Simulation summary

Task: estimate the r²SCAN result for orthorhombic CaGdCuSe$_2$S (Cmcm, orthorhombic).
Answer: field gradient Vzz (Ca) -1.44 ×10²¹ V/m², field gradient's asymmetry (Ca) 0.81, quadrupole coupling size (Ca) 1.42 MHz, highest NQR line (Ca) 0.282 MHz, field gradient Vzz (Gd) 1.64 ×10²¹ V/m² and field gradient's asymmetry (Gd) 0.10

Q: What does HSE06 give for SrCo(SO4)2 (R-3)?
A: The calculated least direct gap is 5.05 eV.